At the r2SCAN+rVV10 level, BaTl₃Rb₃I₈ (R3̄m) shows a band centre from the valence band top (filled shells, Ba 5p) of -12.16 eV, an electrons per atom (filled shells, I 5p) of 5.6 and a band centre from the valence band top (filled shells, I 5p) of -1.06 eV.
According to r2SCAN+rVV10, La₆CBi₂ (Fm3̄m) has a field gradient's asymmetry (La) of 0.00, a field gradient Vzz (C) of 0.00 ×10²¹ V/m² and a field gradient Vzz (Bi) of 0.00 ×10²¹ V/m².
At the r2SCAN meta-GGA level, LaY2HfN4 (P2/m) shows a calculated band gap of 0.00 eV.
According to r2SCAN meta-GGA, Sn₃La₃Ca₂ (P6₃/mcm) has an electrons per atom (filled shells, La 5d) of 2.1, a band centre from the Fermi level (filled shells, La 5d) of -1.49 eV, an electrons per atom (filled shells, La 4f) of 0.1, a band centre from the Fermi level (filled shells, La 4f) of -1.00 eV, an electrons per atom (filled shells, Sn 5s) of 1.5 and a band centre from the Fermi level (filled shells, Sn 5s) of -6.83 eV.